DFT results

Compound; Symmetry; Functional; Result
TlFeS₂O₈; R3̄, rhombohedral; r2SCAN+U; "number of 6s electrons per thallium atom in filled states 2.0; DOS-weighted average of E − E_VBM over occupied Tl 6s states -1.85 eV; number of 6p electrons per thallium atom in filled states 0.4; DOS-weighted average of E − E_VBM over occupied Tl 6p states -3.46 eV; number of 3d electrons per iron atom in filled states 5.6; DOS-weighted average of E − E_VBM over occupied Fe 3d states -6.08 eV"
Au₃AgCa₂; Cm, monoclinic; r2SCAN; "number of 4d electrons per silver atom in filled states 9.9; centroid of the occupied Ag 4d PDOS (E_F = 0) -4.94 eV; number of 5d electrons per gold atom in filled states 9.8; centroid of the occupied Au 5d PDOS (E_F = 0) -4.56 eV"
RhLaBa₃O₆; R3̄c, rhombohedral; r2SCAN; "number of 5p electrons per barium atom in filled states 5.8; DOS-weighted average of E − E_VBM over occupied Ba 5p states -11.79 eV; number of 5d electrons per lanthanum atom in filled states 1.3; DOS-weighted average of E − E_VBM over occupied La 5d states -3.11 eV; number of 4f electrons per lanthanum atom in filled states 0.3; DOS-weighted average of E − E_VBM over occupied La 4f states -2.24 eV"
In₅Pd₆Ba₃; Immm, orthorhombic; r2SCAN; "number of 5p electrons per barium atom in filled states 5.9; centroid of the occupied Ba 5p PDOS (E_F = 0) -13.73 eV; number of 4d electrons per palladium atom in filled states 9.4; centroid of the occupied Pd 4d PDOS (E_F = 0) -2.84 eV; number of 5s electrons per indium atom in filled states 1.4; centroid of the occupied In 5s PDOS (E_F = 0) -5.48 eV"
IrRh₃Fe₄; Pmmm, orthorhombic; r2SCAN; "number of 3d electrons per iron atom in filled states 6.4; centroid of the occupied Fe 3d PDOS (E_F = 0) -4.04 eV; number of 4d electrons per rhodium atom in filled states 8.4; centroid of the occupied Rh 4d PDOS (E_F = 0) -3.34 eV; number of 5d electrons per iridium atom in filled states 8.1; centroid of the occupied Ir 5d PDOS (E_F = 0) -3.52 eV"
PbLuAuS3; Cmcm; r2SCAN; "number of 6s electrons per lead atom in filled states 1.9; DOS-weighted average of E − E_VBM over occupied Pb 6s states -7.29 eV; number of 6p electrons per lead atom in filled states 1.5; number of 5d electrons per lutetium atom in filled states 1.8; number of 4f electrons per lutetium atom in filled states 14; DOS-weighted average of E − E_VBM over occupied Lu 4f states -4.38 eV"
Cu₂Ca₃O₄Cl₂; I4/mmm, tetragonal; r2SCAN+U; "number of 3d electrons per copper atom in filled states 9.2; DOS-weighted average of E − E_VBM over occupied Cu 3d states -3.88 eV; number of 2p electrons per oxygen atom in filled states 5.3; DOS-weighted average of E − E_VBM over occupied O 2p states -2.69 eV; number of 3p electrons per chlorine atom in filled states 5.7; DOS-weighted average of E − E_VBM over occupied Cl 3p states -3.19 eV"
BiInY₂; Cmcm, orthorhombic; r2SCAN+rVV10; "number of 4d electrons per yttrium atom in filled states 1.9; centroid of the occupied Y 4d PDOS (E_F = 0) -2.02 eV; number of 5s electrons per indium atom in filled states 1.1; centroid of the occupied In 5s PDOS (E_F = 0) -5.67 eV; number of 5p electrons per indium atom in filled states 2.5; centroid of the occupied In 5p PDOS (E_F = 0) -1.86 eV"
In₃MgLa₁₂; P4/mmm, tetragonal; r2SCAN; "number of 5p electrons per indium atom in filled states 2.1; centroid of the occupied In 5p PDOS (E_F = 0) -1.20 eV"
La₂S₃O₁₂; R3̄c, rhombohedral; r2SCAN; "number of 5d electrons per lanthanum atom in filled states 1.0; DOS-weighted average of E − E_VBM over occupied La 5d states -3.86 eV; number of 4f electrons per lanthanum atom in filled states 0.2; DOS-weighted average of E − E_VBM over occupied La 4f states -2.45 eV; number of 3p electrons per sulfur atom in filled states 1.2; DOS-weighted average of E − E_VBM over occupied S 3p states -5.80 eV"
CoCr₃P₆O₂₄; P1, triclinic; r2SCAN+U; "number of 2p electrons per oxygen atom in filled states 4.9; centroid of the occupied O 2p PDOS (E_F = 0) -3.26 eV"
Sn₂Ni₈Sb; Immm, orthorhombic; r2SCAN; "number of 3d electrons per nickel atom in filled states 8.9; centroid of the occupied Ni 3d PDOS (E_F = 0) -1.85 eV; number of 5s electrons per tin atom in filled states 1.4; centroid of the occupied Sn 5s PDOS (E_F = 0) -8.43 eV; number of 5p electrons per tin atom in filled states 3.0; centroid of the occupied Sn 5p PDOS (E_F = 0) -4.04 eV"